DFT results

Within PBEsol, Al_Ge in monoclinic NaGeSbO5 (C2/c) (substitution level 1/6) is found to have a ΔE_sub of -0.9 eV.

Within r2SCAN, Co_Cd in tetragonal In2CdO4 (I4_1/amd) (substitution level 1/4) is found to have a ΔE_sub of 0.8 eV.

Nb_Y in AlB2-type YB2 (P6/mmm) (substitution level 1/18) was studied in vdW-DF-cx (remark: doubtful: it includes the strain energy of another functional's geometry), where its ΔE_sub equals -0.5 eV.

Within PBEsol, Al substituting for Sn in Y6CoSn2 (P31m) (1 in 6) is found to have a ΔE_sub of 1.1 eV.

Within LAK, Br_O in Al2ZnO4 spinel (Fd-3m) (substitution level 1/16) (remark: doubtful: it includes the strain energy of another functional's geometry) is found to have a ΔE_sub of 8.4 eV.

As_N (site 2 of 2) in cubic Zn3N2 (substitution level 1/16) was studied in HSE06 (remark: doubtful: it includes the strain energy of another functional's geometry), where its ΔE_sub equals 0.9 eV.

Within r2SCAN+D3(BJ), Cd_In in tetragonal InZnPd2 (P4/mmm) (substitution level 1/8) (remark: doubtful: it includes the strain energy of another functional's geometry) is found to have a ΔE_sub of 0.0 eV.

Bi_Pb (site 4 of 4) in orthorhombic SnPb4S3Se2 (Imm2) (substitution level 1/12) was studied in optB88-vdW (remark: doubtful: it includes the strain energy of another functional's geometry), where its ΔE_sub equals 0.9 eV.